DFT results

GGA-PBEsol run on KAuS3(001) surface in No. 15, t_film = 6.9 Å finished: ionization potential = 4.82 eV